Calculated properties

With PET-OMat-S (machine-learned potential), we obtain for tetragonal CrRh8 (I4/mmm, tetragonal) a lowest zone-center optical phonon frequency (negative if imaginary) of 131.2 1/cm.
With BEEF-vdW, we obtain for monoclinic Ti3NbCo8 (Cm, monoclinic) a DOS near EF (about ±0.4 eV) of 1.448 states/eV per atom.
Calculations on La2Pd2Pt2AgGa3 (I212121) with PBEsol (remark: doubtful: the k-mesh, or the interpolation on it, may be too coarse) yield a length of lattice vector a of 5.855 Å, a unit-cell parameter b of 5.856 Å and a cell parameter along the c axis of 22.48 Å.
With PBEsol, we obtain for Te_i^{0} in hexagonal Sc4P3Te (P63/mmc, hexagonal) (48 atoms/cell) a DOS near EF (about ±0.4 eV) of 0.290 states/eV per atom.